Calculated properties

In2TiF6 (space group C2/m, monoclinic), +4.5% [001]/[010] shear strain by GGA-PBEsol -> min. optical phonon freq. at Γ (imag. as negative) 31.00 cm-1, average electronic part of the relative permittivity 4.007, long-wavelength index of refraction (isotropic average) 2.002
MgNbGa2 (space group P4/mmm, tetragonal) by GGA-PBEsol -> min. optical phonon freq. at Γ (imag. as negative) 139.1 cm-1, phonon-limited in-plane resistivity ρ_ab at 300 K 26.56 micro-ohm cm, phonon-induced electrical resistivity in the c direction at 300 K 19.16 micro-ohm cm, electron-phonon coupling constant λ 0.682, electronic MFP λ_e (T = 300 K) 5.238 nm
InAl3P2Sb2 (space group Cm, monoclinic) by HSE06 -> min. optical phonon freq. at Γ (imag. as negative) 56.24 cm-1
Ge2SSe (space group R-3m, rhombohedral) by PET-OMAD-S (machine-learned potential) -> min. optical phonon freq. at Γ (imag. as negative) -86.09 cm-1